{"formula": "Ta₃UO₁₀", "sg": "Fddd, no. 70", "xc": "r²SCAN+U", "electron effective mass m* [m0]": 26.00}
{"formula": "Ga₄SrS₇", "sg": "Pmn2₁, no. 31", "xc": "r2SCAN", "electron effective mass m* [m0]": 0.56}
{"formula": "SnGa₂MgO₆", "sg": "R3, no. 146", "xc": "r2SCAN", "electron effective mass m* [m0]": 0.28}
{"formula": "VZn₂O₄", "sg": "P4₁22, no. 91", "xc": "r²SCAN+U", "electron effective mass m* [m0]": 29.00}
{"formula": "AlAuBr₃Cl", "sg": "P1, no. 1", "xc": "r²SCAN+rVV10", "electron effective mass m* [m0]": 0.42}
{"formula": "V5O12", "sg": "P1", "xc": "r²SCAN+U", "electron effective mass m* [m0]": 4.20}
{"formula": "MoW₂YO₈", "sg": "P2/c, no. 13", "xc": "r²SCAN+U", "electron effective mass m* [m0]": 4.80}
{"formula": "Tl₂KF₈", "sg": "C2/m, no. 12", "xc": "r2SCAN", "electron effective mass m* [m0]": 5.20}
{"formula": "Rb3K5Cl8", "sg": "R-3m", "xc": "r²SCAN+rVV10", "electron effective mass m* [m0]": 0.45}
{"formula": "Ag₂RbBr₃", "sg": "Cmcm, no. 63", "xc": "r²SCAN+rVV10", "electron effective mass m* [m0]": 0.36}
{"formula": "UGdRa₂O₆", "sg": "Fm3̄m, no. 225", "xc": "r²SCAN+U", "electron effective mass m* [m0]": 5.40}
{"formula": "Cu₂BiGdO₂Se₂", "sg": "P4mm, no. 99", "xc": "r2SCAN", "electron effective mass m* [m0]": 0.22}